Computed values

At the rev-vdW-DF2 level, a cluster of 3 Ir atoms on the 2×1-reconstructed Si(100) surface with one F adsorbed on each dimer atom (lowest form found, including any reaction with the surface) (remark: the same calculation in r2SCAN+rVV10 missed its lab check; may include a change of the surface itself; an atom lies within the surface; it reacts with the surface, and a lower structure may well be missing) shows an energy per atom relative to the bulk metal of 0.45 eV and an E_bind per atom, free-atom reference (positive = stable) of 7.26 eV.